{"compound": "α-quartz silica", "system": "N-Sn pair (N_O–Sn_Si), charge 0, spin 1/2, about C1 symmetry, nucleus: O with 1 Si at 1.60 Å and 1 Sn at 1.92 Å, 3.12 Å from the atom with the most spin", "method": "DFT-HSE06", "smallest-magnitude principal value of the ¹⁷O hyperfine tensor [MHz]": -2.12, "intermediate-magnitude principal value of the ¹⁷O hyperfine tensor [MHz]": -2.17, "¹⁷O A-tensor eigenvalue of largest magnitude [MHz]": -7.82, "core spin-polarisation contribution to A_iso(¹⁷O) [MHz]": 1.27}
{"compound": "monoclinic hafnium oxide", "space_group": "P2_1/c, no. 14", "system": "Al-vacancy pair (Al_Hf–V_O), charge 0, spin 1/2, on the O site with 3 Hf at a mean 2.08 Å, about C1 symmetry, nucleus: O with 1 Al at 1.84 Å and 2 Hf at 2.04 to 2.14 Å, 4.02 Å from the atom with the most spin", "method": "DFT-HSE06", "smallest-magnitude principal value of the ¹⁷O hyperfine tensor [MHz]": -9.80, "intermediate-magnitude principal value of the ¹⁷O hyperfine tensor [MHz]": -9.85, "¹⁷O A-tensor eigenvalue of largest magnitude [MHz]": -14.2, "core spin-polarisation contribution to A_iso(¹⁷O) [MHz]": 0.88}
{"compound": "α-Al2O3", "space_group": "R-3c", "system": "Ge on Al's site next to a vacancy of O, charge 0, spin 1/2, about C1 symmetry, nucleus: O with 3 Al at 1.81 to 1.92 Å, 2.31 Å from the atom with the most spin", "method": "DFT-HSE06", "smallest-magnitude principal value of the ¹⁷O hyperfine tensor [MHz]": -26.4, "intermediate-magnitude principal value of the ¹⁷O hyperfine tensor [MHz]": -26.6, "¹⁷O A-tensor eigenvalue of largest magnitude [MHz]": -45.6, "core spin-polarisation contribution to A_iso(¹⁷O) [MHz]": 4.54}